With HSE06 on r2SCAN geometries, we obtain for an O vacancy (charge +1; the missing O was bonded to 2 In and 2 Zn; nearest metals Zn at 1.9 Å, In at 2.1 Å, In at 2.4 Å, Ga at 3.0 Å and Zn at 3.4 Å) in glassy InGaZnO4 (remark: not checked against measurements; a learned potential made the glass; it may ionize in a larger cell; this form is never the stable one in HSE06) a standard deviation of the full EPR spectrum due to In, Ga and H hyperfine splittings of 213.3 mT, an rms width of the whole ESR spectrum from In, Ga and H hyperfine coupling with the dominant nucleus omitted of 20.7 mT and a spin-density participation ratio normalised to a cell of about 170 atoms of 0.052.